Calculated properties

Within r2SCAN+rVV10, As₂La₃O in Pnma, No. 62 is found to have a La 5d PDOS per atom integrated over occupied states of 1.8, an occupied La 5d band center relative to the Fermi level of -3.18 eV, a La 4f PDOS per atom integrated over occupied states of 0.2, an occupied La 4f band center relative to the Fermi level of -2.85 eV, an As 4s PDOS per atom integrated over occupied states of 1.5 and an occupied As 4s band center relative to the Fermi level of -10.58 eV.

RbTbSe2 in R-3m was studied in r2SCAN+rVV10, where its Rb 4p PDOS per atom integrated over occupied states equals 6.0, its rubidium 4p band centre (filled states only, valence band top at zero) equals -10.49 eV, its Tb 5d PDOS per atom integrated over occupied states equals 1.8, its Se 4p PDOS per atom integrated over occupied states equals 4.9 and its selenium 4p band centre (filled states only, valence band top at zero) equals -1.53 eV.

vergasovaite (Cu₃MoO₉S) was studied in r2SCAN+U, where its O 2p PDOS per atom integrated over occupied states equals 4.9 and its oxygen 2p band centre (filled states only, valence band top at zero) equals -3.02 eV.

Within r2SCAN, In₄IrLa in Pmma, No. 51 is found to have a La 5d PDOS per atom integrated over occupied states of 2.2, an occupied La 5d band center relative to the Fermi level of -2.76 eV, a La 4f PDOS per atom integrated over occupied states of 0.2, an occupied La 4f band center relative to the Fermi level of -1.79 eV, an Ir 5d PDOS per atom integrated over occupied states of 8.1 and an occupied Ir 5d band center relative to the Fermi level of -3.19 eV.

Heusler Cu₂InLa was studied in r2SCAN, where its La 5d PDOS per atom integrated over occupied states equals 2.7, its occupied La 5d band center relative to the Fermi level equals -2.13 eV, its La 4f PDOS per atom integrated over occupied states equals 0.2, its occupied La 4f band center relative to the Fermi level equals -1.83 eV, its Cu 3d PDOS per atom integrated over occupied states equals 9.7 and its occupied Cu 3d band center relative to the Fermi level equals -2.75 eV.

Within r2SCAN, As₃GeLa₂Pt₄ in P4̄m2, No. 115 is found to have an As 4p PDOS per atom integrated over occupied states of 3.5 and an occupied As 4p band center relative to the Fermi level of -4.53 eV.

IrMnTi₂ in P4/mmm, No. 123 was studied in r2SCAN, where its Ti 3d PDOS per atom integrated over occupied states equals 2.9, its occupied Ti 3d band center relative to the Fermi level equals -2.50 eV, its Mn 3d PDOS per atom integrated over occupied states equals 6.0, its occupied Mn 3d band center relative to the Fermi level equals -1.40 eV, its Ir 5d PDOS per atom integrated over occupied states equals 7.9 and its occupied Ir 5d band center relative to the Fermi level equals -4.12 eV.

Within r2SCAN, Ba₇Ge₃N₂ in Cmmm, No. 65 is found to have a N 2p PDOS per atom integrated over occupied states of 4.7 and an occupied N 2p band center relative to the Fermi level of -1.37 eV.

B₂MnO₆Sn₂ in C2/m, No. 12 was studied in r2SCAN+U+rVV10, where its Mn 3d PDOS per atom integrated over occupied states equals 5.2, its manganese 3d band centre (filled states only, valence band top at zero) equals -2.10 eV, its Sn 5s PDOS per atom integrated over occupied states equals 1.6, its tin 5s band centre (filled states only, valence band top at zero) equals -4.49 eV, its Sn 5p PDOS per atom integrated over occupied states equals 1.2 and its tin 5p band centre (filled states only, valence band top at zero) equals -3.45 eV.

Within r2SCAN, Fe₂Pd₈Pt in C2/m, No. 12 is found to have a Fe 3d PDOS per atom integrated over occupied states of 6.3, an occupied Fe 3d band center relative to the Fermi level of -3.98 eV, a Pd 4d PDOS per atom integrated over occupied states of 9.3, an occupied Pd 4d band center relative to the Fermi level of -2.85 eV, a Pt 5d PDOS per atom integrated over occupied states of 9.0 and an occupied Pt 5d band center relative to the Fermi level of -2.77 eV.

Within r2SCAN, AsYZr in I4/mmm, No. 139 is found to have an As 4p PDOS per atom integrated over occupied states of 3.8 and an occupied As 4p band center relative to the Fermi level of -3.62 eV.

Within r2SCAN+rVV10, ordered Rb₁.₅K₀.₅AgAs in Pm, No. 6 is found to have a Rb 4p PDOS per atom integrated over occupied states of 6.0, a rubidium 4p band centre (filled states only, valence band top at zero) of -11.91 eV, a K 3p PDOS per atom integrated over occupied states of 6.0, a potassium 3p band centre (filled states only, valence band top at zero) of -14.76 eV, an Ag 4d PDOS per atom integrated over occupied states of 9.8 and a silver 4d band centre (filled states only, valence band top at zero) of -3.94 eV.